Formula  Case  Method  Remark  Result
bare a-Al<sub>2</sub>O<sub>3</sub> surface  S atom (bonded to H and C, and to Al of the surface) of intact adsorbed EtSH, at a coverage of 0.90/nm²  r2SCAN+rVV10  one small patch, and a learned potential made the glass; at best metastable, as a reacted form is lower  S-H bond distance 1.35 Å; S-C bond distance 1.84 Å; adsorbate–surface S–Al bond length 2.43 Å; z coordinate relative to the highest non-hydrogen atom of the slab without adsorbate 2.0 Å
pristine palladium (111) substrate  S atom (bonded to H and C, and to 2 Pd of the surface) of intact adsorbed EtSH, at a coverage of 0.95/nm²  r2SCAN+rVV10  -  S-H bond distance 1.36 Å; S-C bond distance 1.84 Å; distance from S to the nearest surface Pd atom 2.27 Å; maximum S–Pd bond distance to the substrate 2.31 Å; z coordinate relative to the highest non-hydrogen atom of the slab without adsorbate 1.8 Å
zinc-blende ZnS(110) with 1 H<sub>2</sub>S per top Zn (⅓ dissociated into SH and H)  S atom (in C2H6S; bonded to H and C, and to Zn of the surface; donating an H bond to S) of reacted EtSH (bonded to the surface, from which H2S came loose), at a coverage of 0.82/nm²  r2SCAN+rVV10  the surface is metastable, as it has a lower form; other products may be lower  S-H bond distance 1.37 Å; S-C bond distance 1.83 Å; adsorbate–surface S–Zn bond length 2.44 Å; H···S distance of the donated hydrogen bond 2.39 Å; z coordinate relative to the highest non-hydrogen atom of the slab without adsorbate 0.0 Å